DFT results

marcasite-type RuTe2 (temperature: 300, bands: hse06, carriers: electrons, doping: 19) was studied in AMSET without the carriers' screening of phonons (r²SCAN's bands fitted to HSE06's, with spin-orbit coupling), where its mobility of electrons at 300 K by AMSET equals 111 cm²/(V s), its mobility of electrons at 300 K by AMSET along the second-best axis equals 118 cm²/(V s), its share of polar phonons in the pure crystal's scattering of electrons at 300 K equals 95 %, its rate at which polar phonons scatter electrons in the pure crystal at 300 K equals 19.1 per ps, its mobility with 10¹⁹ electrons per cm³ at 300 K by AMSET equals 68 cm²/(V s) and its conductivity with 10¹⁹ electrons per cm³ at 300 K by AMSET equals 109 S/cm.

Li2SrZr2N4 [R-3m] (temperature: 300, bands: hse06, carriers: electrons, doping: 19) was studied in AMSET without the carriers' screening of phonons (r²SCAN's bands fitted to HSE06's, with spin-orbit coupling), where its mobility of electrons at 300 K by AMSET equals 132 cm²/(V s), its mobility of electrons at 300 K by AMSET along the second-best axis equals 168 cm²/(V s), its share of polar phonons in the pure crystal's scattering of electrons at 300 K equals 95 %, its rate at which polar phonons scatter electrons in the pure crystal at 300 K equals 24.9 per ps, its mobility with 10¹⁹ electrons per cm³ at 300 K by AMSET equals 102 cm²/(V s) and its conductivity with 10¹⁹ electrons per cm³ at 300 K by AMSET equals 163 S/cm.

lithium niobate-type ZnGeO3 (temperature: 300, bands: hse06, carriers: electrons, doping: 19) was studied in AMSET (r²SCAN's bands fitted to HSE06's, with spin-orbit coupling), where its mobility of electrons at 300 K by AMSET equals 232 cm²/(V s), its mobility of electrons at 300 K by AMSET along the second-best axis equals 231 cm²/(V s), its share of polar phonons in the pure crystal's scattering of electrons at 300 K equals 90 %, its rate at which polar phonons scatter electrons in the pure crystal at 300 K equals 24.6 per ps, its mobility with 10¹⁹ electrons per cm³ at 300 K by AMSET equals 179 cm²/(V s) and its conductivity with 10¹⁹ electrons per cm³ at 300 K by AMSET equals 287 S/cm.